Calculated properties

r2SCAN-D4//PBE0-D3(BJ) predicts that the gas-phase reaction SnMe3(NHtBu) → SnMe3(NH2) + Me2C=CH2 (remark: not checked against measurements) has a reaction enthalpy at 298 K of 61.9 kJ/mol.
HSE06 gives O adatom on free-standing monolayer 2H-MoTe2 (remark: the same atoms are lower as another defect; not checked against measurements) a formation energy when neutral (from O2 gas) of 0.34 eV.
r2SCAN gives beryllium in an interstitial position (Be_{i}) in Si (silicon) (in its lowest form at each charge) a lowest principal value of the elastic dipole (positive if it expands the crystal) (charge +1, Fermi level at the valence band top) of 0.0 eV, a middle principal value of the elastic dipole (positive if it expands the crystal) (charge +1, Fermi level at the valence band top) of 0.0 eV and a highest principal value of the elastic dipole (positive if it expands the crystal) (charge +1, Fermi level at the valence band top) of 8.7 eV.
r2SCAN-D4//PBE0-D3(BJ) predicts that the gas-phase reaction La(NMe2)3 + NH3 → La(NH2)(NMe2)2 + HNMe2 (remark: not checked against measurements; the saddle lies below the separated products; the reactants first form a complex; the barrier from the reactants' complex may be much higher) has an activation enthalpy at 298 K (one step, from separated reactants) of -41.1 kJ/mol.
r2SCAN+rVV10 predicts that AlMe3 adsorbed on hydroxylated monoclinic HfO2(001), with 7.6 bridging OH per nm² (coverage 0.95 per nm², intact) has a deformation energy of the surface of 0.52 eV, a deformation energy of the adsorbate of 0.72 eV, an interaction energy of the deformed adsorbate and surface of -3.05 eV and a nonlocal dispersion term of the adsorption energy of -0.44 eV.
HSE06 on r2SCAN+rVV10 geometries gives polar o-HfO2 co-doped on the cation sublattice with Ga (12.5%) and Ta (12.5%) (stress-free, one quasi-random Hf24Ga4Ta4O64 cell, lowest unconstrained path found for polarization reversal in 32 formula units) (remark: not checked against measurements; the saddle is unconfirmed) a switching barrier of 4.5 meV per formula unit.
r2SCAN with half a core hole predicts that an O atom (neighbours Zn at 1.86 Å (which has 3 O), Ga at 1.87 Å (4 O), Ga at 1.91 Å (4 O); 2.46 Å from the defect) at an O vacancy (charge 0; the missing O was bonded to 2 Ga and 2 Zn; nearest metals Ga at 1.4 Å, Zn at 1.6 Å, Zn at 2.3 Å, Ga at 2.4 Å and Zn at 3.5 Å) in non-crystalline InGaZnO4 (remark: such values missed their lab check; a learned potential made the glass) has a shift of the onset of the O K-edge absorption (relative to the same atom without the defect) of 0.04 eV and a shift of the centroid of the O K-edge absorption (relative to the same atom without the defect) of -0.07 eV.
r2SCAN+rVV10 gives single-layer SnS with the SnS structure (at -1% biaxial strain, in a form with no polar shift, on the polar form's lattice) (remark: not checked against measurements) an energy relative to the polar form of 99.65 meV per 4-atom cell.
r2SCAN gives the Ge-for-In substitution with H introduced near the bixbyite In2O3(001)/amorphous Al2O3 heterointerface (3.7 Å into the bixbyite In2O3 from interface 1) (remark: one site in one model; shallow levels aren't counted) a stable charge across the gap of bixbyite In2O3 of 2 e.
PBEsol predicts that S on the Sc site at the Σ11 (113)[1-10] symmetric tilt grain boundary in L1_2 Al3Sc (one solute atom per 1.11 nm²) (remark: not checked against measurements) has a Rice-Wang change in the work of separation per solute atom (negative if embrittling) (solute at its most stable site on either fracture surface) of -1.77 eV.
r2SCAN ΔSCF predicts that a Zn atom (neighbours O at 1.92, 2.01 and 2.13 Å; H at 1.59 Å; nearest metal Zn at 2.86 Å; 1.59 Å from the defect) at interstitial H (charge -1; as H on metal; nearest metals Zn at 1.6 Å, Zn at 1.7 Å, In at 2.9 Å, In at 3.1 Å and Zn at 3.3 Å) in a-InGaZnO (In:Ga:Zn = 2:1:3) (remark: not checked against measurements; a learned potential made the glass; usually not the lowest form at this charge; without the cell's charged background, about 0.2 eV higher per unit of positive charge) has a core-level Zn 2p binding-energy shift (relative to its element's mean in the defect-free film) of 0.41 eV.
r2SCAN+rVV10 predicts that a free-standing (101) slab of tetragonal (P42/nmc) Hf0.5Zr0.5O2 with 5 cation layers (indexed on a 3.6 × 3.6 × 5.2 Å cell, Hf and Zr in alternate planes, with 3 HCl taken up on each face per 45 Å² cell) (remark: not checked against measurements; it may have no barrier to the lower form; sensitive to the arrangement of H; only metastable) has a mean bond length of O bound to 3 cations (at the face with the higher vacuum level) of 2.07 Å, a mean Bader charge of O bound to 3 cations (at the face with the higher vacuum level) of -1.30 e, a mean bond length of O bound to 4 cations (at the face with the higher vacuum level) of 2.23 Å, a mean Bader charge of O bound to 4 cations (at the face with the higher vacuum level) of -1.34 e, a mean bond length of OH bound to 3 cations (at the face with the higher vacuum level) of 2.27 Å and a mean Bader charge of OH bound to 3 cations (at the face with the higher vacuum level) of -0.70 e.